Calculations on CH3F on unpassivated, bare Mo(110) (coverage 0.89 × 10¹⁴ cm⁻², molecular state) with r2SCAN+rVV10 yield a d_min(F_ads-Mo_surf) of 2.37 Å, a largest C-F bond length change upon adsorption of 0.037 Å and a largest C-H bond length change upon adsorption of -0.003 Å.